PBEsol run on AgCl2Li (P4/mmm, tetragonal) finished: K_0 = 48 GPa